| compound | space group | system | method | remark | result |
|---|---|---|---|---|---|
| Ga₂O₃ (amorphous) | - | Ga atom (bonded to 4 O; to 5 O without the defect; 3.64 Å from the defect) at interstitial H (charge -1; as H on metal; nearest metals Ga at 1.6 Å, Ga at 2.5 Å, Ga at 3.0 Å, Ga at 3.2 Å and Ga at 3.3 Å) | r2SCAN | not checked against measurements; a learned potential made the glass; usually not the lowest form at this charge; includes a lasting rearrangement of the glass; without the cell's charged background, about 0.2 eV higher per unit of positive charge; with the core hole its sign may differ | initial-state chemical shift of the Ga 1s binding energy from its mean in the defect-free film 0.70 eV; Ga 1s binding energy shift without final-state effects, relative to the same atom in the absence of the defect 0.33 eV |
| missing oxygen atom with 2 added hydrogen atoms near the interface of Al₂O₃ with the cation-terminated In₀.₅Ga₀.₅As(001) substrate | - | 0.1 Å beneath interface 1 in In₀.₅Ga₀.₅As, upper cation-terminated (001) In₀.₅Ga₀.₅As–Al₂O₃ interface | HSE06 | one site in one model; the passivant doesn't stay bonded at the defect; this method missed its lab check | isotropic 69Ga hyperfine splitting constant of the atom bearing the most spin density, in the +3 charge state 2220.9 MHz |
| Si–Si bond breaking by HF attack on Si(OH)₃-Si(SiH₃)₃ in water (cluster model for Si) | - | associative pathway, 3 additional explicit waters, etchant concentration 1 mol/L | ωB97M-V/C-PCM//B3LYP-D4 | this method missed its lab check; in ωB97M-V/SMD it lies below a neighboring minimum, so is no barrier from that side | G(TS3, H transfer) − G(isolated reactants) at 25 °C 32.0 kJ mol⁻¹ |
| single Rh atom adsorbed at the B step edge (triangular microfacet) of Ag(111) | - | - | PBEsol | the same calculation in r2SCAN+rVV10 missed its lab check on barriers; the adatom is metastable, as it's lower once it enters or rearranges the surface | upper-terrace diffusion barrier (hopping) 0.040 eV; ledge diffusion barrier, hopping at the foot of the step 0.485 eV; activation energy for hopping down over the step edge, starting at the upper edge 0.894 eV; ES barrier for descent by hopping, E_saddle(step) − E_saddle(terrace) 0.770 eV; step-edge exchange barrier for downward transport, referenced to the adatom at the upper edge 0.008 eV; step-edge (Ehrlich–Schwoebel) barrier for interlayer exchange, descent saddle minus terrace saddle -0.116 eV |
| gas-phase reaction Y(NMe2)3 + NH3 → Y(NH2)(NMe2)2 + HNMe2 | - | - | ωB97M-V//PBE0-D3(BJ) | not checked against measurements; the saddle lies below the separated products; the reactants first form a complex; the barrier from the reactants' complex may be much higher | GTS − ΣG(separated reactants) at 298 K and 1 bar, one step -13 kJ mol⁻¹; GTS − ΣG(separated reactants) at 500 K and 1 bar, one step 17 kJ mol⁻¹ |
| 4H-SiC | #186 | complex formed by Si-site Al and C-site O (Al_Si–O_C), 4H polytype, charge +1, on the Si site with 4 C at 1.88 to 1.89 Å and the C site with 4 Si at 1.88 to 1.90 Å, atom: Al with 3 C at 1.94 Å and 1 O at 2.07 Å, part of the defect | PBEsol ΔSCF on r2SCAN geometries | such values missed their lab check, which had only other elements | Al 2p XPS chemical shift vs. Al on the Si site (q = -1) 1.76 eV |
| Re | #194 | unsupported nanowire of diameter 0.65 nm with its axis along [0001], made, 10 atoms/cell | r2SCAN | - | proportion of bulk bonds up to 3.29 Å long missing from the unrelaxed as-cut structure 40 %; fraction of undercoordinated atoms in the ideal bulk-cut structure 100 % |
| zinc-blende GaP | - | antisite P on the Ga sublattice (P_Ga), q = -1, S = 1/2, approximately C_3v symmetry | HSE06 | - | N↑ − N↓ summed over all Ga atoms 0.14 electrons; N↑ − N↓ summed over all P atoms 0.86 electrons |
| amorphous gallium-zinc oxide (1:2 Ga:Zn) | - | Ga atom (neighbours O at 1.81, 1.84 and 1.94 Å; H at 1.58 Å; nearest metal Ga at 2.85 Å; 1.58 Å from the defect) at an O vacancy holding one H (charge -1; as H on metal; the missing O was bonded to 2 Ga and 1 Zn; nearest metals Zn at 1.8 Å, Ga at 1.9 Å, Ga at 2.1 Å, Zn at 2.7 Å and Ga at 3.4 Å) | LAK ΔSCF on r2SCAN geometries | not checked against measurements; a learned potential made the glass; metals trap two of the electrons, and in HSE06 such forms are almost never as stable as charge +1; without the cell's charged background, about 0.2 eV higher per unit of positive charge | Ga 2p BE shift vs. mean Ga BE of the defect-free film -0.16 eV |
| F_O in amorphous In-Ga-Zn-O (In:Ga:Zn = 5:1:3) | - | O site originally coordinated by Ga (1.79 Å), Zn (1.88 Å) and In (2.10 Å) | HISS | a learned potential made the glass; not checked against measurements; one site in one model | Fermi level, counted upwards from the conduction band minimum, at which the ion takes two electrons and parts into a neutral O vacancy and a distant ion (charge +1) 0.36 eV |
| V on Si's site with added H near the interface of nitrided SiO2 on the polar faces of 4H-SiC | - | 3.1 Å into 4H-SiC from interface 1, Si face (0001) of 4H-SiC against nitrided SiO₂ | HSE06 | one site in one model; not checked against measurements | passivation energy (negative if exothermic) relative to molecular H₂, for EF at the 4H-SiC mid-gap 0.75 eV |
| Cu | Fm-3m | cleavage through a sheet of Al on Cu sites in the (111) plane, 6.03 Al per nm² or 1 per 3 primitive cells of the plane, neutral cell, cut between atomic planes 2.06 Å apart | r2SCAN | this method missed its lab check | change in relaxed cleavage energy per aluminum atom (energy of segregation from the crystal to the cleaved surface, negative means embrittlement) -0.26 eV; relative change in relaxed W_sep vs. the pure crystal -8.1 % |